Computed values

## intermetallic Pt3In2 (P63/mmc, hexagonal), bismuth-for-indium substitution (site 3 of 3), 1 in 16
rMS-RPBEl results
near-Fermi-level density of states (DOS, window half-width ≈ 0.4 eV): 0.248 states/eV per atom

## zirconium sulfide (Zr2S3) (R-3, rhombohedral), (11-20) facet, 9.2 Å film
HSE06 results
remark: doubtful: it includes the strain energy of another functional's geometry
surface energy γ: 0.76 J m-2